clean, unfunctionalized surface of amorphous Al2O3, reaction Ru(dmbd)(CO)3 → Ru(dmbd)(CO)2* + CO (Ru(dmbd)(CO)3 = tricarbonyl(2,3-dimethylbutadiene)ruthenium), surface cell area 1.11 nm²
functional: r2SCAN+rVV10
remark: one patch of a glass that a learned potential made
d_Ru-O (new bond, product state): 2.24 Å

amorphous RuO2 film on Ru(0001) bearing 3.8 OH/nm² (model of the native oxide on Ru), reaction O-H* + Ru(acac)3 → O-Ru(acac)2* + Hacac (Ru(acac)3 = tris(acetylacetonato)ruthenium), surface cell area 1.57 nm²
functional: r2SCAN+rVV10
remark: one patch of a glass that a learned potential made
d_Ru-O (new bond, product state): 1.93 Å

OH-functionalized 4H-SiC(0001) with one group on each top-layer Si atom, reaction O-H* + RuCp2 → O-Ru(C5H5)* + CpH (RuCp2 = bis(cyclopentadienyl)ruthenium), surface cell area 0.98 nm²
functional: r2SCAN+rVV10
remark: on the hexagonally stacked one of this polytype's two terraces
d_Ru-O (new bond, product state): 2.10 Å

hexagonal La2O3(0001) surface with a hydroxyl density of 10.0 OH/nm², reaction Ru(dmbd)(CO)3 → Ru(dmbd)(CO)2* + CO (Ru(dmbd)(CO)3 = tricarbonyl(2,3-dimethylbutadiene)ruthenium), surface cell area 1.20 nm²
functional: r2SCAN+rVV10
remark: the slab has a lower form; the surface has many forms, and lower ones may exist
d_Ru-O (new bond, product state): 2.20 Å